Within r2SCAN + transition-state theory with a kT/h prefactor, a Si dangling bond with mixed back-bonding (two C, one N) near nitrided-SiO<sub>2</sub>-covered 4H-SiC(11-20) (0.6 Å into the 4H-SiC from interface 1, total charge 0, reaction: Si• + NH3 → Si-NH2 + H) (remark: one path at one site in one model; the bonds that change differ from those named; not checked against measurements) is found to have a log10 of the ZPE-corrected forward rate constant in s⁻¹ at 125 °C of 0.4, a log10 of the ZPE-corrected forward rate constant in s⁻¹ at 400 °C of 5.7, a base-10 logarithm of the reverse rate constant (s⁻¹) including zero-point energy at 125 °C of 9.7 and a base-10 logarithm of the reverse rate constant (s⁻¹) including zero-point energy at 400 °C of 11.2.